Simulation summary

| compound | space group | case | theory | remark | surface energy σ [J/m²] |
|---|---|---|---|---|---|
| In2Ni2La(001) surface | P4/nmm | no spin | r²SCAN | - | 1.22 |
| Pd4RbSb12(100) surface | Im-3 | - | r²SCAN | - | 0.43 |
| Al2Nb3(110) surface | P4/mbm | - | r²SCAN | - | 2.56 |
| TiK2TeS2(221) surface | Cmcm | - | r2SCAN+rVV10 | - | 0.36 |
| α-AlLi3H6(11-20) surface | - | another cut | r2SCAN+rVV10 | may be polar | 1.04 |
| AgZn2InTe4 | I-42m | (001) surface | r2SCAN+rVV10 | - | 0.47 |
| KLiZnS2 | I-4m2 | (116) surface | r2SCAN+rVV10 | - | 0.56 |
| Al3CuCo(11-20) surface | P3m1 | no spin | r²SCAN | - | 1.77 |
| Zr2SrRaO6(001) surface | P4/mmm | - | r²SCAN | - | 1.08 |
| TcTa(221) surface | Pm-3m | - | r²SCAN | - | 3.52 |
| HfCuCsSe3(011) surface | Cmcm | - | r²SCAN | - | 0.37 |
| In8MgLi2(001) surface | P4/mmm | - | r²SCAN | - | 0.50 |
| ScAu | Pm-3m | (221) surface | r2SCAN+rVV10 | - | 1.56 |
| Sc2GeP(131) surface | Cmcm | - | r²SCAN | - | 1.15 |
| Nb9O25As(110) surface | C2 | - | r²SCAN | - | 0.90 |
| ScInO3 | R-3 | (10-14) surface | r²SCAN | - | 1.48 |
| Au2Y5(11-1) surface | C2/c | - | r²SCAN | - | 1.16 |
| Cu2YGe2(104) surface | I4/mmm | - | GGA-PBEsol | - | 1.24 |
| V5S8(11-1) surface | C2/m | - | r2SCAN+rVV10 | - | 0.65 |
| GaLaBaO4(101) surface | P212121 | - | r²SCAN | - | 1.09 |
| SrCuO2(O2) | P-1 | (001) surface | r2SCAN+U | - | 0.39 |
| SnIn3I5(013) surface | P212121 | - | r2SCAN+rVV10 | perhaps lowered by a distortion | 0.25 |
| PtSmGe(100) surface | Pnma | - | r²SCAN | - | 1.43 |
| Fe8Si | I4/mmm | (210) surface | r²SCAN | - | 2.39 |